DFT results

Within DFT-PBE, substitutional Cd on the Zn site (site 1 of 2) in 4H-ZnS (1 in 16) (remark: doubtful: it includes the strain energy of another functional's geometry) is found to have a substitutional energy of 0.55 eV. Within DFT-PBE, substitutional Si on the Ga site (site 2 of 2) in ScGa₂AlO₆ [R3] (1 in 8) is found to have a substitutional energy of 0.28 eV.